Relaxed structures from a DFT study of interstitial Co in Al2O3 (R-3c)

They can include metastable forms, forms that only their symmetry keeps from distorting, and reference structures, such as a clean host or a free molecule. Many lattices were held, and may come from another functional. Learned potentials proposed many of the starting structures, and made any amorphous part.

A supercell with the defect (76 Al, 1 Co and 114 O atoms, charge -1), relaxed in r2SCAN:
191
Lattice="4.7596 10.9917 -4.3321 7.1393 -9.6178 -4.3321 -11.8989 -1.374 -4.3321" pbc="T T T"
Al -0.011 0.016 -11.11
Al 2.425 1.391 -10.664
Al -0.03 -2.748 -10.611
Al -2.368 1.369 -10.577
O 1.475 -0.106 -10.138
O 4.16 -1.345 -9.854
O 1.625 -2.94 -9.794
O 6.25 -0.005 -9.759
O 4.148 1.308 -9.829
O -3.109 2.856 -9.751
O 1.645 2.891 -9.768
O -0.921 4.114 -9.752
O -3.111 -5.381 -9.745
O -0.928 -4.126 -9.745
O -3.117 -2.859 -9.747
O -0.728 -1.284 -9.729
O -3.301 -0.005 -9.744
O -0.719 1.25 -9.749
O -3.103 5.379 -9.749
Al 2.505 -1.543 -9.161
Al -4.765 -5.486 -8.906
Al -0.005 -5.502 -8.901
Al -2.376 -1.38 -8.897
Al 7.132 -1.373 -8.911
Al -4.755 2.746 -8.904
Al -0.002 2.724 -8.9
Al 4.784 2.753 -8.895
Al -2.371 6.875 -8.934
Co 2.243 0.419 -8.561
Al -4.762 -8.229 -8.436
Al 2.366 -4.157 -8.414
Al -2.385 -4.126 -8.422
Al -4.765 -0.006 -8.422
Al 4.722 0.003 -8.407
Al 9.512 -0.005 -8.428
Al -2.38 4.118 -8.434
Al 2.38 4.122 -8.42
Al -4.758 8.248 -8.432
Al 0.034 -0.095 -8.312
O -3.839 -9.587 -7.652
O -3.965 9.741 -7.656
O -6.406 -8.354 -7.583
O -1.647 -8.338 -7.602
O 0.734 -6.777 -7.572
O -4.032 -6.747 -7.59
O -6.222 -5.497 -7.588
O -1.46 -5.504 -7.581
O 3.3 -5.504 -7.58
O 0.724 -4.27 -7.573
O -4.035 -4.235 -7.589
O 5.479 -4.225 -7.585
O -1.68 -2.662 -7.556
O -6.409 -2.637 -7.583
O 3.11 -2.636 -7.631
O 7.865 -2.635 -7.582
O -3.844 -1.379 -7.583
O 5.685 -1.383 -7.596
O 10.425 -1.381 -7.582
O -6.4 -0.114 -7.566
O -1.663 -0.124 -7.56
O 7.868 -0.109 -7.577
O -4.032 1.48 -7.579
O 5.509 1.513 -7.586
O 10.24 1.482 -7.588
O -6.218 2.743 -7.581
O -1.498 2.769 -7.569
O 8.071 2.752 -7.578
O -4.034 4.002 -7.59
O 0.73 4.038 -7.583
O 5.507 4.027 -7.574
O -6.419 5.59 -7.593
O -1.633 5.596 -7.596
O 3.111 5.611 -7.579
O -3.839 6.854 -7.602
O 0.932 6.873 -7.585
O -6.443 8.1 -7.642
O -1.618 8.113 -7.633
O 0.637 1.581 -7.513
O 3.321 2.805 -7.531
O 0.795 -1.478 -7.416
O 3.374 0.008 -7.154
Al -4.767 5.471 -6.762
Al -2.334 9.595 -6.763
Al -7.134 -6.874 -6.743
Al -2.386 -6.865 -6.736
Al 2.387 -6.878 -6.73
Al -4.762 -2.753 -6.75
Al -0.043 -2.821 -6.681
Al 4.74 -2.735 -6.738
Al 9.507 -2.745 -6.735
Al -7.137 1.373 -6.737
Al -2.382 1.373 -6.737
Al 7.142 1.379 -6.743
Al 0.029 5.498 -6.743
Al 4.76 5.5 -6.737
Al 2.386 1.464 -6.577
Al 2.386 -9.617 -6.256
Al -4.756 -5.504 -6.262
Al 0.008 -5.525 -6.253
Al 4.759 -5.49 -6.259
Al -7.131 -1.375 -6.264
Al 7.129 -1.37 -6.263
Al 2.332 -1.341 -6.314
Al -4.759 2.736 -6.256
Al -2.322 6.806 -6.315
Al 2.386 6.875 -6.255
Al 7.143 6.865 -6.259
Al -2.383 -1.378 -6.245
Al -9.516 2.758 -6.248
Al -0.029 2.77 -6.244
Al 4.773 2.767 -6.24
O 4.033 -9.727 -5.414
O 1.677 -8.121 -5.412
O 6.4 -8.123 -5.419
O -0.916 -6.873 -5.407
O 3.848 -6.864 -5.413
O -3.105 -5.596 -5.42
O 1.657 -5.61 -5.411
O 6.407 -5.599 -5.416
O -5.482 -4.022 -5.436
O -0.73 -4.04 -5.402
O 4.026 -4.02 -5.422
O -8.057 -2.756 -5.433
O -3.303 -2.756 -5.413
O 1.458 -2.762 -5.378
O 6.219 -2.748 -5.421
O -10.248 -1.487 -5.424
O -5.479 -1.49 -5.425
O 4.019 -1.528 -5.374
O -7.864 0.12 -5.431
O -3.116 0.112 -5.414
O 1.632 0.144 -5.353
O 6.393 0.116 -5.422
O -10.443 1.391 -5.429
O -5.677 1.371 -5.415
O -0.94 1.381 -5.394
O -7.862 2.641 -5.41
O -3.117 2.637 -5.409
O 6.422 2.642 -5.411
O 1.625 2.677 -5.365
O -5.49 4.208 -5.411
O -0.736 4.243 -5.409
O 4.037 4.255 -5.398
O -3.302 5.48 -5.435
O 1.47 5.501 -5.412
O 6.225 5.495 -5.412
O -0.7 6.742 -5.431
O 4.032 6.763 -5.416
O 6.415 8.349 -5.426
O 1.652 8.354 -5.411
O 3.829 9.618 -5.42
O -0.776 -1.504 -5.344
O 3.849 1.487 -5.275
Al 4.76 -8.242 -4.569
Al -2.377 -4.127 -4.564
Al 2.381 -4.118 -4.57
Al -9.522 0.006 -4.602
Al -4.756 -0.005 -4.574
Al -0.014 -0.002 -4.558
Al 4.734 0.002 -4.586
Al -2.384 4.123 -4.572
Al 2.383 4.144 -4.552
Al 4.763 8.244 -4.586
Al 2.392 -6.865 -4.087
Al -4.74 -2.75 -4.11
Al 0.009 -2.741 -4.069
Al 4.752 -2.744 -4.094
Al -7.129 1.366 -4.095
Al -2.381 1.377 -4.088
Al -0.006 5.503 -4.091
Al 4.76 5.493 -4.093
Al 2.374 1.386 -4.019
O -4.016 -1.266 -3.257
O -6.187 -0.007 -3.275
O 3.115 -5.385 -3.248
O 0.921 -4.126 -3.237
O -1.648 -2.867 -3.235
O 3.112 -2.872 -3.236
O 0.725 -1.257 -3.229
O -1.463 0.01 -3.235
O 3.302 -0.001 -3.231
O -4.022 1.264 -3.245
O 0.718 1.275 -3.22
O -1.653 2.87 -3.249
O 3.096 2.885 -3.21
O 0.913 4.143 -3.241
O 3.108 5.394 -3.242
Al -2.377 -1.374 -2.407
Al 2.381 -1.382 -2.408
Al -0.005 2.763 -2.404
Al -0.006 0.007 -1.917
